Simulation summary

* Ni2Si in Pnma, S trapped at a vacancy of Si, S in 9-fold Ni coordination: RPBE on rescaled r²SCAN geometries (remark: not checked against measurements; the small cell strains the interstitial, raising its energy) binding energy of interstitial S to the vacancy (positive if they attract, without zero-point energy) 3.94 eV, binding energy of interstitial S to the vacancy (positive if they attract, with zero-point energy from r2SCAN) 3.95 eV
* MoSi2 in I4/mmm, S trapped at a vacancy of Si, S coordination: 5 Mo + 9 Si: r²SCAN (remark: not checked against measurements) binding energy of interstitial S to the vacancy (positive if they attract, without zero-point energy) 7.25 eV, binding energy of interstitial S to the vacancy (positive if they attract, with zero-point energy) 7.27 eV
* TaSi2 in P6_222, S trapped at a vacancy of Ta, S coordination: 5 Si + 1 Ta: r²SCAN (remark: not checked against measurements) binding energy of interstitial S to the vacancy (positive if they attract, without zero-point energy) 3.82 eV, binding energy of interstitial S to the vacancy (positive if they attract, with zero-point energy) 3.83 eV